DFT results

Task: estimate the r2SCAN result for the Mössbauer signal from 193Ir nuclei in Ir3 O12 Ra4 Y1 (R-3m).
Answer: mean IS (vs. metallic Ir) -0.61 mm/s

Q: What does r2SCAN give for the Mössbauer signal from 193Ir nuclei in Ga1 Ir3 Zn2 (Cmmm)?
A: The mean IS (vs. metallic Ir) is -1.21 mm/s.

Q: What does r2SCAN give for the Mössbauer signal from 193Ir nuclei in Hf1 Ir2 Si2 (P4/nmm)?
A: The mean IS (vs. metallic Ir) is 0.69 mm/s.

Q: What does r2SCAN give for the Mössbauer signal from 193Ir nuclei in Ga1 Ir3 Y3 (Cmcm)?
A: The mean IS (vs. metallic Ir) is 1.46 mm/s.

Q: What does r2SCAN give for the Mössbauer signal from 193Ir nuclei in Ir4 Si3 Ti1 Y2 (P-4m2)?
A: The mean IS (vs. metallic Ir) is 0.90 mm/s.

Task: estimate the r2SCAN result for the 193Ir Mössbauer spectrum of Cr2RuIr5 (Amm2).
Answer: mean IS (vs. metallic Ir) 0.79 mm/s

Q: What does r2SCAN give for the 193Ir Mössbauer spectrum of MgV2Ir3 (P4/mmm)?
A: The mean IS (vs. metallic Ir) is 1.09 mm/s.

Task: estimate the r2SCAN result for the Mössbauer signal from 193Ir nuclei in Ir4 La9 Ru2 (P-3c1).
Answer: mean IS (vs. metallic Ir) 3.18 mm/s

Task: estimate the r2SCAN result for the Mössbauer signal from 193Ir nuclei in Ir9 Ta2 Zr1 (P4/mmm).
Answer: mean IS (vs. metallic Ir) 0.53 mm/s

Q: What does r2SCAN give for the Mössbauer signal from 193Ir nuclei in Co2 Ir5 Rh4 (C2/m)?
A: The mean IS (vs. metallic Ir) is 0.48 mm/s.

Q: What does r2SCAN give for the Mössbauer signal from 193Ir nuclei in Ir4 La2 Si3 Ti1 (P-4m2)?
A: The mean IS (vs. metallic Ir) is 0.83 mm/s.

Task: estimate the r2SCAN result for the Mössbauer signal from 193Ir nuclei in Ca1 In2 Ir1 (Pnma).
Answer: mean IS (vs. metallic Ir) 0.12 mm/s

Task: estimate the r2SCAN result for the Mössbauer signal from 193Ir nuclei in Ir4 Mn1 Ti5 (P4/mmm).
Answer: mean IS (vs. metallic Ir) 1.27 mm/s

Q: What does r2SCAN give for the Mössbauer signal from 193Ir nuclei in Ir6 Sc1 Ta1 (P4/mmm)?
A: The mean IS (vs. metallic Ir) is 0.60 mm/s.

Q: What does r2SCAN give for the Mössbauer signal from 193Ir nuclei in Ir3 Si2 (P-3m1)?
A: The mean IS (vs. metallic Ir) is -0.46 mm/s.

Task: estimate the r2SCAN result for the 193Ir Mössbauer spectrum of MnCoIr2 (I-4m2).
Answer: mean IS (vs. metallic Ir) 0.67 mm/s

Q: What does r2SCAN give for the Mössbauer signal from 193Ir nuclei in Ge4 Ir3 Pd1 (Pm)?
A: The mean IS (vs. metallic Ir) is -0.68 mm/s.

Task: estimate the r2SCAN result for the Mössbauer signal from 193Ir nuclei in Ir6 Ti3 V1 (P21/m).
Answer: mean IS (vs. metallic Ir) 0.95 mm/s

Task: estimate the r2SCAN result for the Mössbauer signal from 193Ir nuclei in Co3 Ir4 Rh1 (Pmma).
Answer: mean IS (vs. metallic Ir) 0.55 mm/s

Task: estimate the r2SCAN result for the Mössbauer signal from 193Ir nuclei in Ir1 Sc1 Ti1 (P-62m).
Answer: mean IS (vs. metallic Ir) 2.59 mm/s

Task: estimate the r2SCAN result for the Mössbauer signal from 193Ir nuclei in Ir3 Mg5 (Cmmm).
Answer: mean IS (vs. metallic Ir) -0.14 mm/s

Q: What does r2SCAN give for the 193Ir Mössbauer spectrum of Y3Ir3In2Sn (Amm2)?
A: The mean IS (vs. metallic Ir) is 0.92 mm/s.

Q: What does r2SCAN give for the Mössbauer signal from 193Ir nuclei in Ge4 Ir3 Mg2 Ni1 (P-4m2)?
A: The mean IS (vs. metallic Ir) is 0.50 mm/s.

Task: estimate the r2SCAN result for the Mössbauer signal from 193Ir nuclei in Ir6 Ru1 Ti1 (P4/mmm).
Answer: mean IS (vs. metallic Ir) 0.54 mm/s

Task: estimate the r2SCAN result for the 193Ir Mössbauer spectrum of Ir5Zn2SiB2 (P4/mbm).
Answer: mean IS (vs. metallic Ir) -0.74 mm/s

Q: What does r2SCAN give for the Mössbauer signal from 193Ir nuclei in In1 Ir4 Sn3 Sr2 (P-4m2)?
A: The mean IS (vs. metallic Ir) is -0.19 mm/s.

Task: estimate the r2SCAN result for the 193Ir Mössbauer spectrum of Sr2Ir3CuSn4 (P-4m2).
Answer: mean IS (vs. metallic Ir) 0.19 mm/s

Task: estimate the r2SCAN result for the 193Ir Mössbauer spectrum of Ti2RhIr5 (Amm2).
Answer: mean IS (vs. metallic Ir) 0.78 mm/s

Q: What does r2SCAN give for the 193Ir Mössbauer spectrum of FeIr2Pt (I-4m2)?
A: The mean IS (vs. metallic Ir) is 0.02 mm/s.

Q: What does r2SCAN give for the 193Ir Mössbauer spectrum of La2CoIr3P4 (P-4m2)?
A: The mean IS (vs. metallic Ir) is 0.24 mm/s.

Q: What does r2SCAN give for the Mössbauer signal from 193Ir nuclei in Ca15 Ir4 Ni1 O24 (C2)?
A: The mean IS (vs. metallic Ir) is -0.74 mm/s.

Q: What does r2SCAN give for the Mössbauer signal from 193Ir nuclei in Cu1 Ge3 Ir4 La2 (P-4m2)?
A: The mean IS (vs. metallic Ir) is 0.23 mm/s.